Simulation summary

## a single Pd adatom on Cu(111)
transition-state theory on r²SCAN+rVV10 results
remark: this method missed its lab check on barriers; only a scale, as the barrier is under 3 kT
rate per path of hopping in the easiest direction (25 °C): 3.2e+11 s⁻¹
rate per path of hopping in the easiest direction (100 °C): 4.5e+11 s⁻¹
rate per path of hopping in the easiest direction (250 °C): 6.8e+11 s⁻¹
rate per path of hopping in the easiest direction (400 °C): 8.5e+11 s⁻¹

## Co/Ru(0001) (single Co adatom, 0.25 ML S)
transition-state theory on r²SCAN+rVV10 results
remark: not checked against measurements; the added element's arrangement is assumed
rate per path of hopping in the easiest direction (25 °C): 2.1e+06 s⁻¹
rate per path of hopping in the easiest direction (100 °C): 3.7e+07 s⁻¹
rate per path of hopping in the easiest direction (250 °C): 9.6e+08 s⁻¹
rate per path of hopping in the easiest direction (400 °C): 5.9e+09 s⁻¹

## single Co adatom on the Mo(110) surface alloy with 25 at.% Sn in the outermost layer
transition-state theory on RPBE with r²SCAN+rVV10's prefactor results
remark: not checked against measurements; the added element's arrangement is assumed
rate per path of hopping in the easiest direction (25 °C): 0.00010 s⁻¹
rate per path of hopping in the easiest direction (100 °C): 0.21 s⁻¹
rate per path of hopping in the easiest direction (250 °C): 1200 s⁻¹
rate per path of hopping in the easiest direction (400 °C): 150000 s⁻¹